Computed values

Formula; System; Theory; Remark; Removal energy (at the easiest site found, with any ligands taken from the surface) [eV]
α-cristobalite SiO2(101) with 4.9 F per nm², after replacing 1.2 O per nm² by 2 F each; removal of one surface atom as SiF4(g), 1.63 nm² cell; HSE06//r²SCAN+rVV10; "not checked against measurements; an upper bound"; 1.80
Si(100)-(2×1):H (one H on each dimer atom) after adsorbing 2.5 HCl per nm²; removal of one surface atom as SiHCl2(g), cell area 1.18 nm²; RPBE//r²SCAN+rVV10; "not checked against measurements; a rebuilt layer, which a real surface needn't reach; an upper bound"; 2.45
initially bare Ni(111), after adsorbing 4.8 Cl per nm²; removal of one surface atom as NiCl2(g), 0.62 nm² cell; r²SCAN+rVV10; "not checked against measurements; an upper bound; its electronic state is in doubt"; 5.44
H-capped Si0.5Ge0.5(100)-(2×1) (one H per dimer atom) after uptake of 4.9 HCl per nm²; removal of one surface atom as SiCl3(g), cell area 1.23 nm²; r²SCAN+rVV10; "not checked against measurements; a rebuilt layer, which a real surface needn't reach; an upper bound; one random arrangement of the alloy"; 2.90